AuInGa₃ [P2₁/m, #11] by r²SCAN → average partial charge on gold by Bader partitioning -1.02 e, average partial charge on indium by Bader partitioning 0.22 e, average partial charge on gallium by Bader partitioning 0.27 e
Ni₄Cu₃Ge [Pmma, #51] by r²SCAN → average partial charge on nickel by Bader partitioning -0.07 e, average partial charge on copper by Bader partitioning 0.04 e, average partial charge on germanium by Bader partitioning 0.15 e
ZrRhSi [P6̄2m, #189] by r²SCAN → average partial charge on zirconium by Bader partitioning 1.63 e, average partial charge on rhodium by Bader partitioning -1.06 e, average partial charge on silicon by Bader partitioning -0.57 e
KPuSnF6 [P3] by r2SCAN+U → average partial charge on potassium by Bader partitioning 0.89 e, average partial charge on plutonium by Bader partitioning 2.36 e, average partial charge on tin by Bader partitioning 1.63 e, average partial charge on fluorine by Bader partitioning -0.81 e
Na4PbCe3S8 [R-3m] by r²SCAN → average partial charge on sodium by Bader partitioning 0.87 e, average partial charge on lead by Bader partitioning 1.05 e, average partial charge on cerium by Bader partitioning 1.94 e, average partial charge on sulfur by Bader partitioning -1.29 e
V₂RuIr [Immm, #71] by r²SCAN → average partial charge on vanadium by Bader partitioning 1.16 e, average partial charge on ruthenium by Bader partitioning -0.83 e, average partial charge on iridium by Bader partitioning -1.49 e
CsCu2F4 [C2/c] by r2SCAN+U → average partial charge on cesium by Bader partitioning 0.92 e, average partial charge on copper by Bader partitioning 1.06 e, average partial charge on fluorine by Bader partitioning -0.76 e
Cu₁₄ZnSi [Amm2, #38] by r²SCAN → average partial charge on copper by Bader partitioning -0.02 e, average partial charge on zinc by Bader partitioning 0.24 e, average partial charge on silicon by Bader partitioning -0.01 e
BaAg₂Al₃ [P6/mmm, #191] by r²SCAN → average partial charge on barium by Bader partitioning 1.17 e, average partial charge on silver by Bader partitioning -1.06 e, average partial charge on aluminum by Bader partitioning 0.32 e
MgNi₄Sb [F4̄3m, #216] by r²SCAN → average partial charge on magnesium by Bader partitioning 1.63 e, average partial charge on nickel by Bader partitioning -0.39 e, average partial charge on antimony by Bader partitioning -0.07 e
La₆GeSe₃S₂ [C2/m, #12] by r2SCAN+rVV10 → average partial charge on lanthanum by Bader partitioning 1.57 e, average partial charge on germanium by Bader partitioning -1.90 e, average partial charge on selenium by Bader partitioning -1.46 e, average partial charge on sulfur by Bader partitioning -1.58 e
Ti₄Ta₂Si₃C₃ [C2/c, #15] by r²SCAN → average partial charge on titanium by Bader partitioning 1.51 e, average partial charge on tantalum by Bader partitioning 1.48 e, average partial charge on silicon by Bader partitioning -1.03 e, average partial charge on carbon by Bader partitioning -1.98 e
MgMnF₆ [R3̄, #148] by r2SCAN+U → average partial charge on magnesium by Bader partitioning 1.81 e, average partial charge on manganese by Bader partitioning 2.32 e, average partial charge on fluorine by Bader partitioning -0.69 e
Mg14AgGa [Amm2] by r²SCAN → average partial charge on silver by Bader partitioning -2.54 e, average partial charge on gallium by Bader partitioning -2.35 e
Eu3WO6(BO3) [P63] by r²SCAN → average partial charge on europium by Bader partitioning 2.17 e, average partial charge on tungsten by Bader partitioning 3.08 e, average partial charge on boron by Bader partitioning 2.39 e, average partial charge on oxygen by Bader partitioning -1.33 e
Rb₂AsBr₅ [I4mm, #107] by r2SCAN+rVV10 → average partial charge on rubidium by Bader partitioning 0.86 e, average partial charge on arsenic by Bader partitioning 1.02 e, average partial charge on bromine by Bader partitioning -0.55 e